Calculated properties

Within HSE06 ΔSCF on r²SCAN geometries, an O atom (neighbours Ga at 1.82 Å (which has 4 O), Zn at 2.03 Å (4 O), In at 2.10 Å (6 O)) in amorphous InGaZnO₄ generated with a cooling rate of 3 K/ps (defect-free, melt-quenched sample 5) (remark: not checked against measurements; a learned potential made the glass) is found to have an EB(O 1s) − ⟨EB(O 1s, defect-free film)⟩ of -0.05 eV. Within HSE06 ΔSCF on r²SCAN+rVV10 geometries, an O atom (in C6H19HfInN3O2; bonded to Hf and In; accepting an H bond from O) of the adsorbed product of the step In-O-H* + Hf(NMe2)4 → In-O-Hf(NMe2)3* + HNMe2 (earlier: InMe3 binds at O-H and loses Me as CH4, then H2O replaces the grafted group's Me with OH, releasing CH4 (twice)) on silanol-terminated SiO₂ (α-cristobalite, (101) face) with 4.9 single ≡Si–OH sites per nm² (surface concentration Γ = 0.61 nm⁻²) (remark: not checked against measurements; the product may have lower forms) is found to have an O 1s BE shift from O with 2 bonded H neighbors in H₂O vapor of -3.86 eV.